First-principles data

Compound & Space group & System & Functional & Remark & Result \\
\hline
second transition state in the aqueous cleavage of the Si-O bond of Si(OH)2(O⁻)-OSiH3 (a cluster model of SiO2 in an alkali) by HF with H3O⁺ & - & 3 further explicit waters, etchant at 1 mol/L, its parts already together, associative path; at this point: H transfer & B3LYP-D4/C-PCM & - & d(Si–O) for the bond to the leaving group 1.894 angstrom; absolute value of the imaginary frequency 470 cm^-1 \\
wurtzite Al$_{0.75}$Sc$_{0.25}$N alloyed with Y at 12.5% of the cation sites & - & zero pressure, one Al$_{30}$Sc$_{12}$Y$_6$N$_{48}$ SQS & DFT (r2SCAN) & the same calculation in r2SCAN+rVV10 missed its lab check & electromechanical coupling coefficient k_t² 19.3 % \\
Cr (single atom) / free-standing pristine 1L 1T-SnS$_2$ & - & - & r2SCAN+rVV10 & not checked against measurements; assumes that the spin changes freely & E$_b$ for penetration through the sheet, from the landing site 2.77 eV \\
unsupported (001) thin film of I41/amd anatase TiO$_2$ with a thickness of 6 metal-atom layers & - & 2×2 cell, with 1 × (3 O replaced by 2 N) on each face per 57 Å² cell & r2SCAN+rVV10 & not checked against measurements; these methods wrongly put other TiO2 phases below rutile & energy relative to the bulk rutile (P42/mnm) phase and free NH3 and H2O at 0 K 782.2 meV per cation; ΔE$_{bulk}$ of the parent crystal vs. rutile (P42/mnm) -4.3 meV per cation \\
3C-silicon carbide & - & Ca-for-Si substitution (CaSi), charge state -1, 1 unpaired electron, free-carrier scattering neglected & r2SCAN + T-matrix and Boltzmann transport & this method missed its lab check on dopants that give free carriers; the defect's scattering is probably a little low; leaves out scattering by the defect's spin or reorientation; may not be converged in the phonon mesh; rough, as it's largely extrapolated to long waves & lattice thermal conductivity (LTC) with 1 × 10^21 defects/cm^3 at T = 300 K 88.1 W/m-K \\
the gas-phase dissociative ionization e⁻ + CuH(dmap) → CuH⁺ + dmap + 2 e⁻ & - & dmap: 1-dimethylamino-2-propoxo & ωB97M-V//ωB97X-D3(BJ) & not checked against measurements & thermodynamic threshold energy at 0 K 12.04 eV \\
SiSiSi/Rh(111) & - & - & rev-vdW-DF2 & this method missed its lab check; an adsorbate's atoms are at most weakly bonded to each other & reaction energy of formation from gaseous SiH$_4$ and gaseous H$_2$ -4.25 eV \\
S at the Cu/β-Si$_3$N$_4$ coincidence phase boundary, (111) plane of Cu against (0001) plane of β-Si$_3$N$_4$ & - & most energetically favourable site, 1 impurity atom per 0.50 nm², cell matching 9:1, misorientation 0°, strain on Si$_3$N$_4$ -0.3%/-0.3% & DFT (r2SCAN) & an idealized interface, with no sites tried inside the Si3N4 & minimum S-Si distance from the solute 2.17 angstrom; minimum S-Cu distance from the solute 2.18 angstrom; minimum S-N distance from the solute 2.94 angstrom; Bader charge on the S solute atom -1.06 e; Voronoi cell volume of the S solute 14.6 Å³ \\
oxygen vacancy with incorporated chlorine near the interface of amorphous SiO$_2$ on amorphous InGaZnO$_4$, model 2 & - & distance from interface 1 into the amorphous SiO$_2$: 0.4 Å & hybrid DFT (HSE06) & one site in one model; includes a wider rearrangement of the stack; not checked against measurements & reaction energy of passivation with Cl$_2$ as the atomic reservoir, E$_F$ at midgap of amorphous InGaZnO$_4$ (negative if exothermic) -2.69 eV; passivation reaction energy with HCl as source and 1/2 H$_2$ as by-product, E$_F$ at mid-gap of amorphous InGaZnO$_4$ (negative if exothermic) -1.71 eV \\
*CH$_2$CHO + *O → *CH$_2$CO + *OH on Ru(0001) & - & - & harmonic transition-state theory on r2SCAN+rVV10//rev-vdW-DF2 & the same calculation in rev-vdW-DF2 missed its lab check on barriers & log10 of the forward rate constant in site⁻¹ s⁻¹ at 200 °C and unit coverages -1.1; log10 of the forward rate constant in site⁻¹ s⁻¹ at 300 °C and unit coverages 1.4; log10 of the forward rate constant in site⁻¹ s⁻¹ at 400 °C and unit coverages 3.2; log10 of the reverse rate constant in s⁻¹ at 300 °C, per site at unit coverages 4.9 \\
Gd-doped m-HfO$_2$ (P21/c), 6.25 cat% Gd, with 1.56% compensating O vacancies & - & lattice-matched to the polar phase's (001) plane under -1% biaxial strain, own minimum-energy orientation, cation disorder from a single Hf$_{30}$Gd$_2$O$_{63}$ SQS & r2SCAN+rVV10 & - & volume/cation 34.16 Å³; mean biaxial stress (tension positive) -5.6 GPa \\
In-Ga-Zn oxide (amorphous, 4:1:1 metal atomic ratio) & - & Zn atom (bonded to 4 O; 2.87 Å from the defect) at an O vacancy holding two H (charge 0; as two H on metals; the missing O was bonded to 3 In and 1 Zn; nearest metals In at 2.1 Å, In at 2.1 Å, In at 2.1 Å, In at 3.3 Å and In at 3.8 Å) & DFT (r2SCAN) & not checked against measurements; a learned potential made the glass; includes a lasting rearrangement of the glass; with the core hole its sign may differ & initial-state Zn 1s core-level binding energy shift relative to the Zn average in the defect-free film -0.20 eV; change in the atom's initial-state Zn 1s binding energy on introducing the defect -0.19 eV \\
O at the Σ5 (210)[001] symmetric tilt grain boundary in fcc Ir & - & one solute atom per 0.83 nm² & RPBE & only its sign in r2SCAN was checked against measurements; a lower, rearranged form isn't counted; the fracture surfaces are metastable & effect of solute on work of separation, per solute atom, Rice-Wang (positive = cohesion-enhancing, negative = embrittling), without solute rearrangement to other surface sites -2.80 eV \\
AlH(CH$_3$)$_2$I + TaI$_4$ → Ta(CH$_3$)I$_4$ + AlH(CH$_3$)I reaction with all species adsorbed on Al-terminated Al$_3$Ta(110) & - & - & RPBE//rev-vdW-DF2 & this method puts whole depositions too far uphill & reaction energy E$_{rxn}$, non-interacting separate adsorbates 0.77 eV \\
reaction Al(N(CH3)2)3* → Al(N(CH3)2)2* + N(CH3)2* on Al-terminated γ-TiAl(110) & - & - & r2SCAN+rVV10//rev-vdW-DF2 & the same calculation in rev-vdW-DF2 missed its lab check; the slab's lower magnetic state isn't used & reaction barrier measured from the adsorbed reactant 0.66 eV; energy of the activated complex relative to the reactant in the gas phase -2.25 eV \\
WO$_3$ (tungsten trioxide) & P2$_1$/c & Ge-for-W substitution (GeW), atoms exchanged with reservoirs of the pure elements & r2SCAN with HSE06 band edges & not checked against measurements & defect formation energy E^f for a mid-gap Fermi level 6.02 eV; defect charge state q (E$_F$ at midgap) -2 e \\
chlorinated monoclinic HfO2(-111), with 9.2 Cl per nm² & - & reaction Hf(acac)* + Cl* + Hacac(g) → Hf(acac)2* + HCl(g) at a top Hf atom (originally bonded to 4 O and 3 Cl), 1.31 nm² cell & r2SCAN+rVV10 & not checked against measurements; includes the strain of a crowded layer; may include a rearrangement of the surface & ΔE$_{rxn}$ for the ligand-uptake step -0.37 eV \\
OH-terminated amorphous SiO$_2$ (4.1 OH nm⁻²) & - & C atom (in C4H11OSi; bonded to 2 H, O and C) of the adsorbed product of the step O-H* + SiMe3(OEt) → O-SiMe2(OEt)* + CH4, coverage 0.69 × 10¹⁴ cm⁻² & r2SCAN ΔSCF on r2SCAN+rVV10 geometries & its lab check passed, but had no case like this; one small patch, and a learned potential made the glass; the surface is metastable, as it has a lower form; the product may have lower forms & E$_B$(C 1s) (adsorbate-free surface E$_{vac}$ = 0, calibrated to one experimental line) 292.06 eV \\
the gas-phase dissociative ionization e⁻ + ZrCl3(OMe) → ZrCl3⁺ + OCH3 + 2 e⁻ & - & - & B2GP-PLYP-D3(BJ)//ωB97X-D3(BJ) & not checked against measurements & thermodynamic threshold energy at 0 K 12.94 eV \\
gaseous ZrCl2Br & - & name: bromodichlorozirconium & ωB97X-D3(BJ) & - & ZPE 0.083 eV \\
wurtzite GaN alloyed with Gd at 8.33% of the cation sites & - & (0001) layer biaxially strained by +3%, one quasi-random Ga$_{44}$Gd$_4$N$_{48}$ structure, one polar domain & DFT (PBEsol) & not checked against measurements & elastic stiffness coefficient c11 (Voigt notation) 261 GPa; elastic stiffness coefficient c12 (Voigt notation) 90 GPa; elastic stiffness coefficient c13 (Voigt notation) 89 GPa; elastic stiffness coefficient c33 (Voigt notation) 274 GPa; elastic stiffness coefficient c44 (Voigt notation) 87 GPa \\
In-Ga-Zn oxide (amorphous, 1:4:1 metal atomic ratio) & - & In atom (with a share of the trapped electrons; neighbours O at 2.10, 2.14, 2.21 and 2.57 Å; nearest metal Ga at 2.67 Å; 1.56 Å from the defect) at an O vacancy holding one H (charge -1; as H on metal; the missing O was bonded to 1 In and 2 Ga; nearest metals Ga at 1.5 Å, In at 1.6 Å, Ga at 2.3 Å, Ga at 3.3 Å and Zn at 3.6 Å) & DFT (r2SCAN) & such values missed their lab check, which had only other elements; a learned potential made the glass; metals trap two of the electrons, and in HSE06 such forms are almost never as stable as charge +1 & indium-115 quadrupolar coupling C_Q -292 MHz; quadrupole asymmetry parameter η 0.45 \\
CH$_2$OH on MnP-type RhSi(011), Si-terminated, in the b < a < c axis setting & - & - & optB88-vdW//rev-vdW-DF2 & the same calculation in rev-vdW-DF2 missed its lab check & formation energy E$_f$ with respect to gaseous CH$_4$, H$_2$O and H$_2$ 0.81 eV \\
clean (100) surface of TiN & - & RuO4 adsorbed on a full inhibitor layer of 1,2,4-triazole (bound by triazole → C2H2N3* + ½ H2; 5.6 per nm²), 1.78 nm² periodic slab model & transition-state theory on r2SCAN+rVV10 & not checked against measurements; with estimated vibrations & Arrhenius activation energy for molecular desorption (250 °C) 0.42 eV; log10 of the desorption prefactor of the molecularly adsorbed species in s⁻¹ at 250 °C 15.4; common logarithm of k$_{des}$ in s⁻¹ for the molecularly adsorbed species leaving intact at 150 °C 10.4; common logarithm of k$_{des}$ in s⁻¹ for the molecularly adsorbed species leaving intact at 250 °C 11.4; common logarithm of k$_{des}$ in s⁻¹ for the molecularly adsorbed species leaving intact at 350 °C 12.0 \\